Calculated properties

At the GGA-PBEsol level, a (110) slab of V<sub>3</sub>GeN (space group Cmcm) (5.7 Å thin film) shows a specific surface energy of 2.54 J m⁻².

According to r²SCAN, a (100) slab of TaNbN (space group P4/nmm) (6.3 Å thin film) has a WF of 3.57 eV.

At the LDA level, Ni<sub>2</sub>CuSn (space group Cmcm) shows a theoretical VBM–CBM gap of 0.00 eV.

At the SCAN level, a neutral vacant Te site (site 3 of 3) in ordered HfSe<sub>0.5</sub>Te<sub>1.5</sub> (space group P3m1) (24-atom cell, chemical potentials of the pure elements) (remark: doubtful: it includes the strain energy of another functional's geometry) shows a formation energy of 0.77 eV.

At the SCAN level, CsRbCaZnBr6 (space group F-43m) shows a theoretical VBM–CBM gap of 3.33 eV.

At the rev-vdW-DF2 level, a neutral native Ge interstitial in Ge<sub>3</sub>N<sub>4</sub> (space group I-43d) (calculated in a cell of 28 atoms) shows a theoretical energy of the lowest unoccupied state relative to the highest occupied state of 0.121 eV.

According to revPBE, a (110) slab of ZrTi<sub>2</sub>N<sub>2</sub>O (space group I4mm) (8.7 Å thin film) has a WF of 2.01 eV.

According to GGA-PBE, a (010) slab of Zn<sub>4</sub>S<sub>2</sub>SeTe (space group Cm) (10.1 Å thin film) has an average nearest-neighbor distance of 2.376 Å, a slab thickness d between the centres of the outermost atoms of 8.908 Å and a min. internuclear distance of 2.275 Å.